Computed values

NbW4Mo in C2/m was studied in r2SCAN, where its colour CIELAB (L*) equals 80, its colour CIELAB (a*) equals 1, its colour CIELAB (b*) equals 2 and its colour CIELAB (C*) equals 3.
Ta2SnB in P63/mmc was studied in r2SCAN, where its elastic constant (C11) equals 236 GPa, its elastic constant (C12) equals 130 GPa, its elastic constant (C13) equals 140 GPa, its elastic constant (C33) equals 286 GPa and its elastic constant (C44) equals 126 GPa.
ScRh4PdGa2 in P4/mmm was studied in r2SCAN, where its Curie temperature equals 151 K, its mean field temperature equals 189 K, its Curie Weiss temperature equals 186 K and its magnon bandwidth equals 568 meV.
Within r²SCAN+rVV10, Ag3PbCl8 in Cm is found to have a mean Bader basin volume (Ag) of 17.9 Å³, a mean Bader basin volume (Pb) of 23.2 Å³ and a mean Bader basin volume (Cl) of 27.9 Å³.
Ir2B in P63/mmc was studied in r2SCAN, where its colour CIELAB (L*) equals 82, its colour CIELAB (a*) equals -4, its colour CIELAB (b*) equals 3 and its colour CIELAB (C*) equals 5.
BaMg2Si2 in P4/nmm was studied in r2SCAN, where its reflectance (450 nm) equals 50 %, its reflectance (550 nm) equals 45 %, its reflectance (633 nm) equals 43 % and its reflectance (650 nm) equals 42 %.
Within r²SCAN+rVV10, Ba6AgN2 in C2/m is found to have a plasma frequency of 1.47 eV, a rms Fermi velocity of 2.95 ×10⁵ m/s, a resistivity times mean free path of 71.1 ×10⁻¹⁶ Ω m², a lowest plasma frequency of 0.96 eV, a highest plasma frequency of 1.84 eV and a resistivity times mean free path along best axis of 46.3 ×10⁻¹⁶ Ω m².
LaRhCuAl2 in P4/nmm was studied in r2SCAN, where its absorption of a small sphere in water (400 to 700 nm) equals 21 μm²/μm³ and its absorption of a small sphere in water (700 to 1350 nm) equals 5.2 μm²/μm³.